Computed values

In2AlSb2As (P3m1), (11-20) facet, 8.9 Å film by DFT (PBEsol) => EA 3.99 eV
ordered As2S1.5Se1.5 (Cm), two-dimensional structure, 1 layer by PBE+D3(BJ) (remark: doubtful) => EA 4.19 eV
ordered HfS1.5Se0.5 (Cm), two-dimensional structure, 1 layer by rVV10 => EA 5.20 eV
Ag2Se (Cmcm), (100) surface, 6.8 Å film by HSE06@PBE => EA 3.89 eV